{"formula": "Al4AsP3", "sg": "P-43m", "xc": "MACE-MPA-0 (machine-learned potential)", "ΔH_f [eV/atom]": -0.59}
{"formula": "PtNiGeSi", "sg": "Pmc21", "case": "(010) surface, 11.8 Å film", "xc": "GGA-PBE", "electronic DOS in a window of about ±0.2 eV centered on the Fermi energy [states/eV per atom]": 0.475}
{"formula": "tetragonal FeO", "sg": "P4₂/mmc, #131", "case": "(101)-oriented surface, film thickness 9.9 Å", "xc": "GGA-PBEsol", "remark": "not the ground state", "electron work function [eV]": 5.13, "experiment": "FeO (NaCl type, Fm-3m): work function = 3.85 eV"}
{"formula": "Ca3LaSn2", "sg": "P-3m1", "xc": "PET-MAD-S 1.6 (machine-learned potential)", "bulk modulus B [GPa]": 42}
{"formula": "Ni2SeS", "sg": "P3m1", "case": "P substituting for S, 1 in 9", "xc": "GGA-PBEsol", "ΔE_sub [eV]": -0.11}
{"formula": "CsCl-type MgLi", "case": "(110)-oriented surface, film thickness 19.4 Å", "xc": "GGA-PBEsol", "γ_surf [J m-2]": 0.74}
{"formula": "BiSbSe₂Te", "case": "two-dimensional (2D) nanosheet", "xc": "HSE06@PBE", "electron affinity [eV]": 4.38}
{"formula": "hexagonal ZrN", "sg": "P6₃/mmc, #194", "case": "V_N⁰ defect, periodic cell with 36 atoms", "xc": "GGA-PBE", "electronic DOS in a window of about ±0.4 eV centered on the Fermi energy [states/eV per atom]": 0.303}
{"formula": "α-PbO2-type TiO₂", "case": "(001)-oriented surface, film thickness 7.4 Å", "xc": "SCAN", "remark": "doubtful: it includes the strain energy of another functional's geometry", "γ_surf [J m-2]": 1.49, "experiment": "TiO2 (rutile, P42/mnm): mean surface energy = 2.2 J/m² (calorimetry)"}
{"formula": "CsCl-type FeAl", "case": "(110)-oriented surface, film thickness 10.2 Å", "xc": "GGA-PBE", "γ_surf [J m-2]": 1.94}
{"formula": "trigonal K₂TiF₆", "sg": "P3̄m1, #164", "case": "(101̄0)-oriented surface, film thickness 4.9 Å", "xc": "r2SCAN+D3(BJ)-ATM", "IP [eV]": 7.64}
{"formula": "MgCdZn2O4", "sg": "I4/mmm", "xc": "r²SCAN", "theoretical VBM–CBM gap [eV]": 0.58}